DFT results

formula & symmetry & method & result \\
\hline
Cu1 Te3 Tl2 Y1 & P6$_{3}$/mmc & r2SCAN+rVV10 & bulk modulus B 39 GPa \\
Mn3Rh4As & R-3m & r2SCAN+rVV10 & highest magnetic moment on any atom 3.98 μB; μ$_{0M}$ 1.48 T; magnitude of the spin polarization at the Fermi level 91 %; energy of the lowest non-ferromagnetic order relative to the ferromagnetic state 25 meV per magnetic atom \\
Ca2CoSnO6 & P21/c & GGA-PBE & net magnetic moment μ 0.0 Bohr magnetons per atom \\
Be1 Fe2 V1 & Fm$\bar{3}$m & r²SCAN & modulus of elasticity in shear 117.1 GPa; E-modulus 298 GPa \\